First-principles data

1. PtW2 (No. 225): LDA density of states within about 0.2 eV of the Fermi level 1.079 states/eV per atom, mean Fermi velocity 4.769 10⁵ m/s
2. ReSTe (P63mc): PBE+D3(BJ) bulk modulus 59 GPa
3. B1 lead(II) selenide: LDA longitudinal speed of sound in a polycrystal 3.468 km/s, transverse speed of sound in a polycrystal 1.993 km/s, elastic Debye temperature 219.5 K [measured: longitudinal speed of sound = 3220 m/s (NaCl type), transverse speed of sound = 1750 m/s, or 1.75 km/s (300 K, ultrasonic pulse-echo), Debye temperature = 156 K (0 K)]
4. PtNi (No. 221): SevenNet-l3i5 (machine-learned potential) volume 13.4 Å³ per atom
5. Ti2HfSiO8 (No. 6), +1.5% uniaxial strain parallel to [010]: MACE-MPA-0+D3(BJ) (machine-learned potential) volume 10.3 Å³ per atom
6. VTaO5 (No. 6): PBEsol hole mass (harmonic mean over directions) 1.948 m_e
7. high quartz (silicon dioxide): HSE06@PBE calculated band gap 7.46 eV [measured: SiO2 (phase not stated): band gap = 9.0 eV (indirect)]
8. ordered MgS0.5Se0.5 (No. 166): LDA hole mass (harmonic mean over directions) 0.395 m_e
9. Al2TeSe (P-6m2), +3% shear strain between [11-20] and [0001]: PBE+D3(BJ) mean distance to the nearest neighbour 2.546 Å, shortest distance from Se to its first shell of neighbours 2.502 Å, longest distance from Se to its first shell of neighbours 2.505 Å
10. hafnia, two-dimensional (2D) nanosheet: WC calculated smallest direct gap 5.134 eV
11. Au2PdPt (No. 10): PBE density of states within about 0.2 eV of the Fermi level 0.644 states/eV per atom, mean Fermi velocity 4.929 10⁵ m/s
12. ZnHg2Be (No. 4), uniaxially strained by -1.5% along [001], zero transverse strain: PBEsol density of states within about 0.2 eV of the Fermi level 0.281 states/eV per atom, energy relative to the unstrained cell 0.782 meV/atom, uniaxial stress, positive in tension -0.744 GPa